DFT results

[PBEsol on HSE06 geometries] m-hafnium oxide, N replacing O adjacent to Sc replacing Hf, charge +1, spin 1/2, on the O site with 3 Hf at a mean 2.08 Å, about C1 symmetry, nucleus: Sc with 6 O at 2.05 to 2.26 Å and 1 N at 2.13 Å, part of the defect, 2.13 Å from the atom with the most spin (remark: not checked against measurements): scandium-45 quadrupole coupling constant (QCC) = 21.7 MHz
[r2SCAN on HSE06 geometries] 4H-SiC in P63mc, Sc on Si's site next to interstitial F, 4H polytype, charge -1, spin 1/2, on the quasi-cubic site of Si, about C1 symmetry, nucleus: Sc with 1 F at 2.11 Å and 4 C at 2.11 to 2.26 Å, part of the defect, 2.26 Å from the atom with the most spin (remark: not checked against measurements; this charge is never the stable one): scandium-45 quadrupole coupling constant (QCC) = 17.5 MHz
[PBEsol on HSE06 geometries] HZO in Pc, N replacing O adjacent to Sc replacing Hf, polar orthorhombic phase, Hf and Zr in alternate (001) planes, charge +3, spin 1/2, on the O site with 2 Hf and 1 Zr at a mean 2.11 Å, about C1 symmetry, nucleus: Sc with 6 O at 1.96 to 2.25 Å and 1 N at 2.29 Å, part of the defect, 2.29 Å from the atom with the most spin (remark: not checked against measurements): scandium-45 quadrupole coupling constant (QCC) = -31.3 MHz